Computed values

- monazite-type BiO4P, excess electron self-trapped as a small polaron: DFT (r2SCAN) E_ST 0.56 eV, E_c − E_t 1.97 eV, lattice distortion energy 1.41 eV, migration barrier 0.35 eV
- triclinic Bi2O21S6 in P-1, self-trapped hole polaron: DFT (r2SCAN) E_ST 1.37 eV, E_t − E_v 3.05 eV, lattice distortion energy 1.68 eV
- γ-Si3N4 in Fd-3m, self-trapped electron: DFT (r2SCAN) (remark: no self-trapped carrier was found) E_ST 0.00 eV
- monoclinic N6Sc5Y in C2/m, self-trapped hole polaron: DFT (r2SCAN) (remark: no self-trapped carrier was found) E_ST 0.00 eV
- triclinic Ba4N4Ti in P-1, excess electron self-trapped as a small polaron: DFT (r2SCAN) (remark: no self-trapped carrier was found) E_ST 0.00 eV
- orthorhombic Ba2GaTe5Y in Cmc2_1, self-trapped hole polaron: r2SCAN+rVV10 (remark: no self-trapped carrier was found) E_ST 0.00 eV
- hexagonal GaS in P-6m2, self-trapped hole polaron: r2SCAN+rVV10 (remark: no self-trapped carrier was found) E_ST 0.00 eV
- orthorhombic Ge2SSe in Pmc2_1, excess electron self-trapped as a small polaron: r2SCAN+rVV10 (remark: no self-trapped carrier was found) E_ST 0.00 eV
- chalcopyrite As2BeSi, self-trapped hole polaron: DFT (r2SCAN) (remark: no self-trapped carrier was found) E_ST 0.00 eV
- triclinic C4H8Li2O8 in P-1, self-trapped hole polaron: r2SCAN+rVV10 E_ST 1.21 eV, E_t − E_v 3.02 eV, lattice distortion energy 1.81 eV
- cubic H6Li2Pt in Fm-3m, excess electron self-trapped as a small polaron: DFT (r2SCAN) (remark: no self-trapped carrier was found) E_ST 0.00 eV
- cubic BaLa2O4 in Fd-3m, excess electron self-trapped as a small polaron: DFT (r2SCAN) (remark: no self-trapped carrier was found) E_ST 0.00 eV
- triclinic C6H5K2NaO7 in P-1, excess electron self-trapped as a small polaron: r2SCAN+rVV10 E_ST 1.09 eV, E_c − E_t 3.32 eV, lattice distortion energy 2.23 eV
- rhombohedral CsH2PtRb in R3m, self-trapped hole polaron: r2SCAN+rVV10 E_ST 0.45 eV, E_t − E_v 1.01 eV, lattice distortion energy 0.56 eV, migration barrier 0.14 eV
- cubic IrPS in P2_13, self-trapped hole polaron: DFT (r2SCAN) (remark: no self-trapped carrier was found) E_ST 0.00 eV
- orthorhombic Mg2OSe in Pmmn, self-trapped hole polaron: DFT (r2SCAN) E_ST 0.01 eV, E_t − E_v 1.08 eV, lattice distortion energy 1.07 eV
- orthorhombic Cu2MgS4Si in Pmn2_1, excess electron self-trapped as a small polaron: DFT (r2SCAN) (remark: no self-trapped carrier was found) E_ST 0.00 eV
- wurtz-stannite Ag2CdGeS4, self-trapped hole polaron: DFT (r2SCAN) (remark: no self-trapped carrier was found) E_ST 0.00 eV
- monoclinic In2O5Sr2 in C2/m, self-trapped hole polaron: DFT (r2SCAN) E_ST 0.55 eV, E_t − E_v 1.39 eV, lattice distortion energy 0.84 eV, migration barrier 0.24 eV
- tetragonal BCuO2 in I-42d, self-trapped hole polaron: DFT (r2SCAN) E_ST 0.56 eV, E_t − E_v 1.29 eV, lattice distortion energy 0.73 eV, migration barrier 0.13 eV
- hexagonal AlLa3MgS7 in P6_3, self-trapped hole polaron: DFT (r2SCAN) (remark: no self-trapped carrier was found) E_ST 0.00 eV
- triclinic C11H16Cl3N5Pd in P-1, excess electron self-trapped as a small polaron: r2SCAN+rVV10 E_ST 0.56 eV, E_c − E_t 1.28 eV, lattice distortion energy 0.72 eV, migration barrier 0.31 eV
- cubic Mg3P2 in Ia-3, self-trapped hole polaron: DFT (r2SCAN) (remark: no self-trapped carrier was found) E_ST 0.00 eV
- orthorhombic Mg3N4W in Pmn2_1, excess electron self-trapped as a small polaron: DFT (r2SCAN) E_ST 0.37 eV, E_c − E_t 1.06 eV, lattice distortion energy 0.69 eV